First-principles data

GGA-PBEsol gives ZnAl2Se4 (zinc aluminum selenide) (space group I-42m) (+2% biaxial strain in (110), no Poisson relaxation) (remark: without LO-TO splitting) a highest-frequency Γ mode without LO–TO splitting of 395 cm⁻¹. r²SCAN gives Al2CuSi (space group P63/mmc) (remark: without LO-TO splitting) a highest-frequency Γ mode without LO–TO splitting of 323 cm⁻¹.